Calculated properties

- In5GaAlSb7 (R3m): vdW-DF-cx average DOS within approximately ±0.4 eV of the Fermi level 0.560 states/eV per atom
- Hf4CuAg3Ge8 (No. 121): DFT-PBEsol average DOS within approximately ±0.4 eV of the Fermi level 0.366 states/eV per atom
- Fe3PdNi12 (No. 123), shear strain of +1.5% between the [001] and [110] directions: DFT-PBEsol average DOS within approximately ±0.4 eV of the Fermi level 0.997 states/eV per atom, near-E_F spin polarization -53.55 %, max. atomic spin moment m_s 2.833 μB, E_strain 1.100 meV per atom, shear stress τ 2.144 GPa
- Co9Se8 (No. 225): vdW-DF-cx average DOS within approximately ±0.4 eV of the Fermi level 0.568 states/eV per atom
- VSiC2 (No. 156), -0.5% uniaxial strain parallel to [11-20]: DFT-PBEsol average DOS within approximately ±0.4 eV of the Fermi level 0.373 states/eV per atom, E_strain 0.261 meV per atom, σ_uniaxial (tensile > 0) -1.596 GPa
- IrCo2PdGa4 (No. 12), C2/m configuration: DFT-HSE06 average DOS within approximately ±0.4 eV of the Fermi level 0.259 states/eV per atom, near-E_F spin polarization -3.68 %, max. atomic spin moment m_s 1.677 μB
- HfNbS4 (No. 164): r2SCAN+rVV10 average DOS within approximately ±0.4 eV of the Fermi level 0.341 states/eV per atom
- SrCd6ZnAg3 (No. 38), under 2 GPa: r2SCAN+D3(BJ)-ATM average DOS within approximately ±0.4 eV of the Fermi level 0.374 states/eV per atom
- Ni5AgCu4Bi2 (No. 8), cell parameters taken from Ni5AgCu4Sn2: DFT-HSE06 average DOS within approximately ±0.4 eV of the Fermi level 0.341 states/eV per atom
- Al3In3P2N3Sb (No. 25): MVS average DOS within approximately ±0.4 eV of the Fermi level 0.198 states/eV per atom
- W (I4/mmm): HSEsol average DOS within approximately ±0.4 eV of the Fermi level 0.494 states/eV per atom
- Rh6CoCuGa8 (No. 139): DFT-r2SCAN average DOS within approximately ±0.4 eV of the Fermi level 0.352 states/eV per atom, near-E_F spin polarization -3.59 %, max. atomic spin moment m_s 1.123 μB
- MnFe8Co3Pd4 (No. 99): HSE12s (remark: doubtful: it relaxed to a cell whose proportions differ from the given one's by over 8%) average DOS within approximately ±0.4 eV of the Fermi level 0.306 states/eV per atom, near-E_F spin polarization -21.91 %, max. atomic spin moment m_s 4.264 μB
- RuPtNi4Si6 (No. 25): optB88-vdW average DOS within approximately ±0.4 eV of the Fermi level 0.270 states/eV per atom
- ordered Hf0.25Zr0.75CoPtIn (No. 215): DFT-PBEsol average DOS within approximately ±0.4 eV of the Fermi level 0.694 states/eV per atom, near-E_F spin polarization -19.36 %, elastic tensor component C11 162.6 GPa, elastic tensor component C12 171.8 GPa, elastic tensor component C44 85.92 GPa, max. atomic spin moment m_s 1.148 μB
- MnPd5 (No. 38), +1.5% uniaxial strain parallel to [100]: DFT-r2SCAN average DOS within approximately ±0.4 eV of the Fermi level 1.191 states/eV per atom, E_strain 1.802 meV per atom, σ_uniaxial (tensile > 0) 2.427 GPa